DFT results

compound; space group; functional; electron mass (in the ab plane) [m_e]; electron mass (along c) [m_e]
K2BaGeSe4; I-42m; r²SCAN+rVV10; 0.60; 0.41